Relaxed structures from a DFT study of one impact of a neutral 5 eV O atom on a rearranged form of amorphous Si3N4 with F and NH; incident along the normal, aimed at a point 0.1 Å from the highest Si atom, on a line that passes 0.69 Å from F 0.6 Å above the top and 0.10 Å from Si 0.8 Å below the top

They can include metastable forms, forms that only their symmetry keeps from distorting, and reference structures, such as a clean host or a free molecule. Many lattices were held, and may come from another functional. Learned potentials proposed many of the starting structures, and made any amorphous part.

A slab after an impact (10 F, 36 H, 82 N, 1 O and 62 Si atoms), relaxed in r2SCAN with the first 54 atoms held:
191
Lattice="-10.1355 10.8538 0 -11.3213 -10.8538 0 0 0 22.8" pbc="T T F"
H -9.133 -6.306 2
H -8.54 4.547 2
H -11.556 -6.593 2.169
H -15.703 2.331 2.18
H -4.975 2.331 2.18
H -10.963 4.261 2.169
H -18.052 -3.519 2.398
H -7.324 -3.519 2.398
H -15.069 -2.802 2.417
H -4.34 -2.802 2.417
H -17.973 2.948 2.589
H -7.245 2.948 2.589
H -15.792 -0.397 2.727
H -5.063 -0.397 2.727
H -16.229 4.859 2.786
H -5.5 4.859 2.786
Si -10.314 -6.276 2.898
Si -9.721 4.578 2.898
H -9.366 -2.286 3.009
H -8.773 8.568 3.009
H -11.715 -9.051 3.179
H -11.122 1.802 3.179
N -7.587 -3.935 3.282
N -6.995 6.919 3.282
N -13.239 -4.598 3.483
H -19.083 -0.472 3.474
H -8.355 -0.472 3.474
Si -16.265 1.868 3.478
Si -5.536 1.868 3.478
N -17.746 2.662 3.536
N -7.018 2.662 3.536
N -12.646 6.255 3.483
H -10.863 -1.938 3.608
N -15.983 0.144 3.553
N -5.254 0.144 3.553
H -12.725 0.884 3.606
H -1.996 0.884 3.606
H -10.27 8.916 3.608
N -10.362 -4.662 3.706
Si -14.621 -3.364 3.714
Si -3.893 -3.364 3.714
N -9.769 6.191 3.706
N -13.318 0.096 3.828
N -2.59 0.096 3.828
Si -6.53 -5.104 3.882
Si -9.091 -3.468 3.867
Si -5.938 5.75 3.882
Si -8.498 7.385 3.867
N -11.715 -2.3 4.019
N -11.122 8.554 4.019
N -10.128 -7.307 4.276
N -9.535 3.546 4.276
N -18.792 -0.411 4.433
N -8.064 -0.411 4.433
Si -11.819 -3.994 4.258
Si -11.226 6.857 4.263
Si -11.451 -8.45 4.536
N -15.892 -4.228 4.535
N -5.169 -4.22 4.544
Si -10.865 2.415 4.521
Si -14.77 0.476 4.64
Si -4.044 0.466 4.646
N -12.94 -7.507 4.733
N -12.352 3.354 4.731
Si -8.424 -7.441 4.811
Si -13.322 -5.809 4.803
N -14.244 -2.115 4.796
N -3.503 -2.119 4.798
Si -12.766 -1.194 4.81
Si -2.023 -1.189 4.826
N -15.074 2.174 4.768
N -4.355 2.165 4.766
Si -7.836 3.416 4.8
Si -12.74 5.05 4.807
N -7.432 -6.008 5.118
N -6.846 4.846 5.104
N -10.871 -9.754 5.648
N -8.94 -3.011 5.567
Si -18.603 -1.609 5.647
Si -7.844 -1.605 5.637
Si -19.296 0.791 5.618
Si -8.564 0.789 5.6
N -10.283 1.094 5.603
Si -13.865 3.042 5.626
Si -3.147 3.035 5.61
N -8.36 7.829 5.569
N -12.247 -4.838 5.717
N -11.641 5.993 5.716
N -14.714 -6.116 5.836
N -14.133 4.745 5.847
N -17.055 -2.137 6.048
N -7.677 2.221 6.029
N -6.303 -2.125 6.096
Si -15.375 -1.814 6.07
Si -4.618 -1.839 6.085
N -18.405 2.219 6.051
Si -15.558 -4.637 6.206
Si -4.847 -4.625 6.224
N -15.041 -0.121 6.253
N -4.278 -0.145 6.26
N -12.451 -0.481 6.411
N -1.673 -0.51 6.456
Si -7.34 -5.78 6.847
N -8.193 -0.355 6.813
Si -6.723 5.043 6.827
N -18.961 -0.354 6.858
Si -10.934 0.08 7.002
N -13.251 2.143 6.986
N -2.568 2.136 6.973
Si -9.35 -3.769 7.145
N -14.935 -3.181 7.089
N -4.16 -3.201 7.097
Si -0.171 0.074 7.099
Si -8.723 7.012 7.129
N -16.955 -4.588 7.23
Si -2.959 0.43 7.176
Si -13.711 0.451 7.162
N -8.96 -5.485 7.321
N -6.252 -4.551 7.259
N -8.346 5.291 7.323
Si -12.06 -5.135 7.365
Si -11.417 5.683 7.36
N -16.831 3.708 7.642
N -6.041 3.683 7.584
N -11.527 -6.765 7.699
Si -17.221 -2.895 7.657
Si -6.556 -2.854 7.71
Si -17.851 2.374 7.729
Si -7.06 2.359 7.679
N -10.877 4.045 7.706
N -10.963 -3.894 7.793
N -10.338 6.956 7.758
N -10.522 -1.316 7.914
Si -12.599 -8.119 8.011
Si -11.918 2.675 8.026
N -9.87 9.585 8.119
N -8.251 -2.826 8.192
N -7.599 7.923 8.163
N -11.638 -9.512 8.324
Si -9.903 -6.551 8.323
Si -18.027 -0.341 8.281
Si -7.327 -0.264 8.269
N -10.955 1.273 8.305
Si -9.256 4.193 8.337
N -13.461 -5.022 8.357
N -6.259 1.053 8.389
H -5.45 3.896 8.383
N -12.812 5.791 8.362
N -17.077 1.055 8.476
H -16.271 3.938 8.459
N -9.194 -8.103 8.606
Si -14.218 -3.538 8.608
N -16.701 -1.449 8.564
N -8.527 2.642 8.61
Si -13.58 7.274 8.608
Si -11.432 -2.536 8.742
N -6.073 -1.433 8.678
N -14.214 0.212 8.789
N -3.469 0.162 8.803
Si -10.801 8.275 8.781
H -13.471 -5.691 9.125
N -13.069 -2.419 9.117
Si -9.277 -1.637 9.071
Si -5.136 -0.026 9.149
H -12.821 5.127 9.134
N -12.442 8.399 9.129
Si -15.867 -0.027 9.151
Si -8.592 8.973 9.171
H -2.634 -1.509 9.346
Si -9.5 1.364 9.299
Si -10.322 -9.148 9.404
F -13.401 -7.744 9.361
H -13.385 -1.479 9.365
N -8.577 -0.113 9.444
F -12.687 3.01 9.401
H -13.719 0.723 9.521
H -2.966 0.642 9.55
F -15.331 -3.696 9.748
N -18.938 -0.599 9.726
F -10.059 -5.852 9.758
F -4.553 -3.752 9.751
F -9.383 4.88 9.782
N -10.37 -2.394 10.115
O -19.778 0.467 10.208
N -9.732 8.207 10.151
F -10.98 -8.334 10.597
F -15.883 0.066 10.737
F -5.195 0.137 10.732
H -9.569 7.356 10.678
H -10.178 -3.145 10.767
F -9.977 1.788 10.753
